First-principles data

crystal	case	theory	remark	lower limit of log10 of the uptake rate on W(110) over that on SiOCH (150 °C)	upper limit of log10 of the uptake rate on W(110) over that on SiOCH (150 °C)
bare W(110) versus methylated amorphous SiO2 (a model of SiOCH), with 2.8 Si-CH3 and 1.4 OH per nm²	initial uptake of bis(ethylcyclopentadienyl)ruthenium after the inhibitor (dimethylamino)trimethylsilane (100 Pa; a layer with a one-molecule gap in each cell wherever it stays, which leaves SiOCH with none), under 10 Pa of precursor	transition-state theory on optB88-vdW//r²SCAN+rVV10 (no better than guessing on published processes)	r2SCAN+rVV10 missed its lab check on sticking probabilities; first steps on ideal surfaces, not a film's selectivity; one patch of a glass that a learned potential made; the limits are for a further step that takes 1 s or no time; the slab may have a lower form; this approach missed its lab check on selectivity; uptake on SiOCH may be too high; uptake on W(110) may be too high	14.4	18.1